Simulation summary

formula; case; method; remark; result
elementary step SiHOC(CH3)(CHC(CH3)(O))(ads) → acac(ads) + SiH(ads) on the Mo(110) surface; acac: acetylacetonate; harmonic transition-state theory on RPBE//rev-vdW-DF2; -; "log10 k_fwd (s⁻¹) at 200 °C 12.8; log10 k_fwd (s⁻¹) at 300 °C 12.8; log10 k_fwd (s⁻¹) at 400 °C 12.8; common logarithm of the rate constant of the back reaction in s⁻¹ per site, at 300 °C and unit coverages 4.4"
the reaction SiH2* → SiH* + H* on Si-terminated C54-TiSi2(111); -; harmonic transition-state theory on optB88-vdW//rev-vdW-DF2; "the same calculation in rev-vdW-DF2 missed its lab check on barriers; the surface itself rearranges"; "log10 k_fwd (s⁻¹) at 200 °C 8.1; log10 k_fwd (s⁻¹) at 300 °C 8.9; log10 k_fwd (s⁻¹) at 400 °C 9.4; common logarithm of the rate constant of the back reaction in s⁻¹ per site, at 300 °C and unit coverages 9.3"
elementary step AlF* → Al* + F* on Al/Rh-terminated RhAl(110); -; harmonic transition-state theory on RPBE//rev-vdW-DF2; -; "log10 k_fwd (s⁻¹) at 200 °C -5.8; log10 k_fwd (s⁻¹) at 300 °C -2.6; log10 k_fwd (s⁻¹) at 400 °C -0.3; common logarithm of the rate constant of the back reaction in s⁻¹ per site, at 300 °C and unit coverages 10.8; log10 of the reactive sticking probability at 300 °C 0.0"
the reaction CH3C(O)CHC(CH2)O* → CH3CCHC(CH2)O* + O* on Al-terminated θ-CuAl2(001); -; harmonic transition-state theory on rev-vdW-DF2; this method missed its lab check on barriers; "log10 k_fwd (s⁻¹) at 200 °C 10.8; log10 k_fwd (s⁻¹) at 300 °C 11.3; log10 k_fwd (s⁻¹) at 400 °C 11.6; common logarithm of the rate constant of the back reaction in s⁻¹ per site, at 300 °C and unit coverages 0.8"
reaction Ru(EtCp)(dmpd)* → Ru(dmpd)* + (EtCp)* on Ru(0001) precovered with 5.0 H per nm²; 1.59 nm² cell, dmpd: 2,4-dimethylpentadienyl; harmonic transition-state theory on rev-vdW-DF2; "this method missed its lab check on clean surfaces' barriers; the search may have missed a lower arrangement of the layer; DFT didn't follow the whole path; the saddle is mainly another motion than the bond's breaking; may be too fast, as any rise to the separated fragments isn't counted"; "log10 k_fwd (s⁻¹) at 200 °C 2.9; log10 k_fwd (s⁻¹) at 300 °C 4.7; log10 k_fwd (s⁻¹) at 400 °C 6.0"
bond scission of adsorbed N2O that gives N2* and O* on rhodium (111); -; harmonic transition-state theory on r²SCAN+rVV10//rev-vdW-DF2; "the same calculation in rev-vdW-DF2 missed its lab check on barriers; the slab's lower magnetic state isn't used"; "log10 k_fwd (s⁻¹) at 200 °C 11.3; log10 k_fwd (s⁻¹) at 300 °C 11.8; log10 k_fwd (s⁻¹) at 400 °C 12.1; common logarithm of the rate constant of the back reaction in s⁻¹ per site, at 300 °C and unit coverages -12.6; log10 of the reactive sticking probability at 300 °C 0.0"
reaction SiH* → H* + Si* on Ru/Si-terminated CsCl-type RuSi(110); -; harmonic transition-state theory on rev-vdW-DF2; this method missed its lab check on barriers; "log10 k_fwd (s⁻¹) at 200 °C 9.6; log10 k_fwd (s⁻¹) at 300 °C 10.3; log10 k_fwd (s⁻¹) at 400 °C 10.8; common logarithm of the rate constant of the back reaction in s⁻¹ per site, at 300 °C and unit coverages 11.2"
Si2H6(ads) → 2 SiH3(ads) on Mo3Si(110) with Si termination; -; harmonic transition-state theory on rev-vdW-DF2; "this method missed its lab check on barriers; an adsorbate has partly split; an earlier saddle may be higher"; "log10 k_fwd (s⁻¹) at 200 °C 11.5; log10 k_fwd (s⁻¹) at 300 °C 11.7; log10 k_fwd (s⁻¹) at 400 °C 11.8"
the reaction Al(CH3)3Cl* + ScCl2* → Al(CH3)2Cl* + Sc(CH3)Cl2* on Al/Sc-terminated Al3Sc(111); -; harmonic transition-state theory on rev-vdW-DF2; "this method missed its lab check on barriers; an adsorbate has partly split; the saddle is only one stage's, and another may be higher; DFT didn't follow the whole path"; "log10 of the forward rate constant in s⁻¹ at 200 °C, per site at unit coverages 10.7; log10 of the forward rate constant in s⁻¹ at 300 °C, per site at unit coverages 11.0; log10 of the forward rate constant in s⁻¹ at 400 °C, per site at unit coverages 11.2"
Al–ligand bond scission on Al-terminated Al3Ti(110) (Al(N(CH3)2)(C2H5)2* → Al(C2H5)2* + N(CH3)2*); -; harmonic transition-state theory on RPBE//rev-vdW-DF2; -; "log10 k_fwd (s⁻¹) at 200 °C 2.8; log10 k_fwd (s⁻¹) at 300 °C 4.7; log10 k_fwd (s⁻¹) at 400 °C 6.0; common logarithm of the rate constant of the back reaction in s⁻¹ per site, at 300 °C and unit coverages 2.3; log10 of the reactive sticking probability at 300 °C -11.2"
surface dissociation step SiF2N(CH3)2* + * → SiFN(CH3)2* + F* on Ni/Si-terminated NiSi(111); -; harmonic transition-state theory on RPBE//rev-vdW-DF2; no saddle, as the path falls straight to the products; "log10 k_fwd (s⁻¹) at 200 °C 8.1; log10 k_fwd (s⁻¹) at 300 °C 9.1; log10 k_fwd (s⁻¹) at 400 °C 9.8"
step HCl* + O* → OH* + Cl* on the (110) facet of W; -; harmonic transition-state theory on rev-vdW-DF2; "this method missed its lab check on barriers; no saddle, as the path falls straight to the products"; "log10 of the forward rate constant in s⁻¹ at 200 °C, per site at unit coverages 13.0; log10 of the forward rate constant in s⁻¹ at 300 °C, per site at unit coverages 12.9; log10 of the forward rate constant in s⁻¹ at 400 °C, per site at unit coverages 12.6; common logarithm of the rate constant of the back reaction in s⁻¹ per site, at 300 °C and unit coverages 5.6"
cyclo[C(CH2)CHCHCHCH]* + * → cyclo[C(CH2)CCHCHCH]* + H* over Pt(111); -; harmonic transition-state theory on rev-vdW-DF2; this method missed its lab check on barriers; "log10 k_fwd (s⁻¹) at 200 °C -1.2; log10 k_fwd (s⁻¹) at 300 °C 1.3; log10 k_fwd (s⁻¹) at 400 °C 3.0; common logarithm of the rate constant of the back reaction in s⁻¹ per site, at 300 °C and unit coverages 7.4; log10 of the reactive sticking probability at 300 °C 0.0"
reaction HiPr-amd* → iPr-amd* + H* on Co(0001); HiPr-amd: N,N'-diisopropylacetamidine, iPr-amd: N,N'-diisopropylacetamidinate; harmonic transition-state theory on RPBE//rev-vdW-DF2; the reactant is unbound in this method, so this means little; "log10 k_fwd (s⁻¹) at 200 °C 8.5; log10 k_fwd (s⁻¹) at 300 °C 9.4; log10 k_fwd (s⁻¹) at 400 °C 10.1"
the reaction CH2CH* → CH2* + CH* on Co/Si-terminated CoSi(100); -; harmonic transition-state theory on r²SCAN+rVV10//rev-vdW-DF2; "the same calculation in rev-vdW-DF2 missed its lab check on barriers; the slab's lower magnetic state isn't used"; "log10 k_fwd (s⁻¹) at 200 °C -3.7; log10 k_fwd (s⁻¹) at 300 °C -0.8; log10 k_fwd (s⁻¹) at 400 °C 1.3; common logarithm of the rate constant of the back reaction in s⁻¹ per site, at 300 °C and unit coverages 3.8"
fragmentation of adsorbed SiI3CH3 into CH3 and SiI3 adspecies on Si-terminated t-MoSi2(112); -; harmonic transition-state theory on r²SCAN+rVV10//rev-vdW-DF2; "the same calculation in rev-vdW-DF2 missed its lab check on barriers; the surface itself rearranges; only an estimate, as no saddle converged; further bonds break past the saddle"; "log10 k_fwd (s⁻¹) at 200 °C 9.2; log10 k_fwd (s⁻¹) at 300 °C 9.9; log10 k_fwd (s⁻¹) at 400 °C 10.4; common logarithm of the rate constant of the back reaction in s⁻¹ per site, at 300 °C and unit coverages -2.1; log10 of the reactive sticking probability at 300 °C -1.0"